Crystal & Symmetry & Case & Method & Remark & Result \\
\hline
SiCl₂N(CH₃)₂* → N(CH₃)₂* + SiCl₂* on Si-terminated Mo₃Si(110) & - & - & RPBE//rev-vdW-DF2 & not checked against measurements & reaction energy with each species adsorbed separately 0.29 eV \\
4H-SiC & P63mc & Au on Si's site, on the hexagonal site of Si, net spin 1 μB at charge -2 and 0 μB at charge -3 & HSE06 + one-dimensional multiphonon theory & such values missed their lab check badly, and real capture can be far faster & direct non-radiative multiphonon capture cross-section for electrons at room temperature, defect initially in charge state -2 2.4e-19 cm²; direct non-radiative multiphonon capture cross-section for electrons at 150 K, defect initially in charge state -2 2e-20 cm²; direct non-radiative multiphonon capture cross-section for electrons at 450 K, defect initially in charge state -2 8e-19 cm²; electron capture coefficient Cn at room temperature by direct multiphonon capture, initial charge state -2 4.7e-12 cm³/s; local Arrhenius activation energy of the electron-capture cross-section σn at about 300 K, trap charge -2 before capture 0.08 eV \\